Task: estimate the HSE06 on r2SCAN geometries result for a Zn atom (bonded to 4 O; 3.79 Å from the defect) at an O vacancy (charge +2; the missing O was bonded to 1 In and 3 Zn; nearest metals Zn at 2.2 Å, In at 2.3 Å, Zn at 2.3 Å, Zn at 2.9 Å and Zn at 3.7 Å) in amorphous In-Ga-Zn oxide (In:Ga:Zn = 5:1:6) (remark: such values missed their lab check; a learned potential made the glass; includes a lasting rearrangement of the glass).
Answer: C_Q (e²qQ/h) of ⁶⁷Zn 17.3 MHz